compound  symmetry  system  functional  remark  result
low quartz (SiO2)  -  magnesium–sulfur defect pair (Mg_{Si}–S_{O}), charge -1, spin 1/2, about C1 symmetry, nucleus: O with 1 Si at 1.57 Å and 1 Mg at 1.89 Å, 2.67 Å from the atom with the most spin  PBEsol on HSE06 geometries  -  isotropic ¹⁷O hyperfine coupling a -43.6 MHz; axial ¹⁷O hyperfine coupling b (A∥ = a + 2b) -25.1 MHz; quadrupole coupling eQVzz/h of ¹⁷O -2.23 MHz; net spin on the atom (in its Voronoi cell) 0.164 electrons
m-HfO2  -  nitrogen–titanium defect pair (N_{O}–Ti_{Hf}), charge +2, spin 1/2, on the O site with 3 Hf at a mean 2.08 Å, about C1 symmetry, nucleus: O with 1 N at 1.37 Å, 2 Hf at 2.23 to 2.26 Å and 1 Ti at 2.26 Å, 1.37 Å from the atom with the most spin  DD-PBE0 on HSE06 geometries  -  isotropic ¹⁷O hyperfine coupling a -10.9 MHz; axial ¹⁷O hyperfine coupling b (A∥ = a + 2b) -20.3 MHz; quadrupole coupling eQVzz/h of ¹⁷O -11.3 MHz; net spin on the atom (in its Voronoi cell) 0.115 electrons
α-Al2O3  R-3c  germanium–germanium defect pair (Ge_{Al}–Ge_{Al}), charge -1, spin 1/2, about C1 symmetry, nucleus: O with 3 Al at 1.85 to 1.98 Å and 1 Ge at 2.14 Å, 2.14 Å from the atom with the most spin  HSE  this charge is never the stable one  isotropic ¹⁷O hyperfine coupling a -41.9 MHz; axial ¹⁷O hyperfine coupling b (A∥ = a + 2b) -8.20 MHz; quadrupole coupling eQVzz/h of ¹⁷O 2.32 MHz; field-gradient asymmetry η 0.34; net spin on the atom (in its Voronoi cell) 0.050 electrons; net s spin on the atom (in its PAW sphere) 0.005 electrons
monoclinic ZrO2  P2_1/c  niobium–hydrogen defect pair (Nb_{Zr}–H_{i}), charge -1, spin 1/2, about C1 symmetry, nucleus: O with 3 Zr at 2.09 to 2.25 Å, 1 H at 2.16 Å and 1 Nb at 2.18 Å, 2.18 Å from the atom with the most spin  HSE  -  isotropic ¹⁷O hyperfine coupling a 3.81 MHz; axial ¹⁷O hyperfine coupling b (A∥ = a + 2b) -2.89 MHz; quadrupole coupling eQVzz/h of ¹⁷O -1.45 MHz; field-gradient asymmetry η 0.68; net spin on the atom (in its Voronoi cell) 0.025 electrons; net p spin on the atom (in its PAW sphere) 0.003 electrons
rutile GeO2  -  mercury-on-germanium substitution (Hg_{Ge}), charge +1, spin 1/2, about D2h symmetry, nucleus: O with 2 Ge at 1.87 to 1.94 Å and 1 Hg at 2.00 Å, 2.0 Å from the atom with the most spin, mean of 4 alike  r²SCAN on HSE06 geometries  in a test radical the isotropic part was over 25% off the all-electron value  isotropic ¹⁷O hyperfine coupling a -16.2 MHz; axial ¹⁷O hyperfine coupling b (A∥ = a + 2b) -8.74 MHz
zircon-type HfSiO4  -  phosphorus–titanium defect pair (P_{Si}–Ti_{Hf}), charge 0, spin 1/2, about C2v symmetry, nucleus: O with 1 P at 1.52 Å, 1 Hf at 2.16 Å and 1 Ti at 2.62 Å, 2.62 Å from the atom with the most spin, mean of 2 alike  HSE  -  isotropic ¹⁷O hyperfine coupling a -12.3 MHz; axial ¹⁷O hyperfine coupling b (A∥ = a + 2b) -1.33 MHz; quadrupole coupling eQVzz/h of ¹⁷O -5.95 MHz; field-gradient asymmetry η 0.00; net spin on the atom (in its Voronoi cell) 0.010 electrons; net s spin on the atom (in its PAW sphere) 0.001 electrons
MgO  Fm-3m  nitrogen–sodium defect pair (N_{O}–Na_{Mg}), charge 0, spin 1, about C2v symmetry, nucleus: O with 6 Mg at 2.09 to 2.15 Å, 2.92 Å from the atom with the most spin, mean of 2 alike  PBEsol on HSE06 geometries  -  isotropic ¹⁷O hyperfine coupling a -2.60 MHz; axial ¹⁷O hyperfine coupling b (A∥ = a + 2b) -5.59 MHz; quadrupole coupling eQVzz/h of ¹⁷O -1.18 MHz; net spin on the atom (in its Voronoi cell) 0.067 electrons
beta-Ga2O3  C2/m  Fe on Ga's site next to Zn on Ga's site, charge -1, spin 5/2, on the Ga site with 4 O at a mean 1.84 Å and the Ga site with 6 O at a mean 2.00 Å, about C1 symmetry, nucleus: O with 2 Ga at 1.84 to 1.94 Å and 1 Fe at 1.97 Å, 1.97 Å from the atom with the most spin  DD-PBE0 on HSE06 geometries  -  isotropic ¹⁷O hyperfine coupling a -12.9 MHz; axial ¹⁷O hyperfine coupling b (A∥ = a + 2b) -2.51 MHz; quadrupole coupling eQVzz/h of ¹⁷O 4.35 MHz; net spin on the atom (in its Voronoi cell) 0.127 electrons
rutile TiO2  -  technetium-on-titanium substitution (Tc_{Ti}), charge +2, spin 1/2, about C2 symmetry, nucleus: O with 1 Tc at 1.89 Å and 2 Ti at 2.04 to 2.07 Å, 1.89 Å from the atom with the most spin, mean of 4 alike  DD-PBE0 on HSE06 geometries  -  isotropic ¹⁷O hyperfine coupling a 0.34 MHz; axial ¹⁷O hyperfine coupling b (A∥ = a + 2b) -10.9 MHz; quadrupole coupling eQVzz/h of ¹⁷O -2.37 MHz; net spin on the atom (in its Voronoi cell) 0.051 electrons
tetragonal rutile SnO2  -  gold-on-tin substitution (Au_{Sn}), charge -1, spin 1, about D2h symmetry, nucleus: O with 3 Sn at 2.04 to 2.08 Å, 4.7 Å from the atom with the most spin, mean of 2 alike  r²SCAN on HSE06 geometries  the ground state is unsure; in a test radical the isotropic part was over 25% off the all-electron value  isotropic ¹⁷O hyperfine coupling a -9.71 MHz; axial ¹⁷O hyperfine coupling b (A∥ = a + 2b) -1.19 MHz
antiferrodistortive SrTiO3  -  silver-on-titanium substitution (Ag_{Ti}), charge 0, spin 1/2, about C1 symmetry, nucleus: O with 1 Ti at 1.96 Å, 1 Ag at 1.99 Å and 3 Sr at 2.62 to 2.82 Å, 1.99 Å from the atom with the most spin  DD-PBE0 on HSE06 geometries  this charge is never the stable one; some of the distortion may be the host's own  isotropic ¹⁷O hyperfine coupling a -14.5 MHz; axial ¹⁷O hyperfine coupling b (A∥ = a + 2b) -6.00 MHz; quadrupole coupling eQVzz/h of ¹⁷O -7.76 MHz; net spin on the atom (in its Voronoi cell) 0.032 electrons
ordered Hf0.5Zr0.5O2  Pc  lanthanum–nitrogen defect pair (La_{Hf}–N_{O}), polar orthorhombic phase, Hf and Zr in alternate (001) planes, charge +1, spin 1/2, on the O site with 2 Hf and 2 Zr at a mean 2.19 Å, about C1 symmetry, nucleus: O with 1 N at 1.36 Å, 1 Hf at 2.27 Å and 2 Zr at 2.35 to 2.38 Å, 1.36 Å from the atom with the most spin  DD-PBE0 on HSE06 geometries  this charge is never the stable one  isotropic ¹⁷O hyperfine coupling a -21.9 MHz; axial ¹⁷O hyperfine coupling b (A∥ = a + 2b) -39.5 MHz; quadrupole coupling eQVzz/h of ¹⁷O -10.9 MHz; net spin on the atom (in its Voronoi cell) 0.223 electrons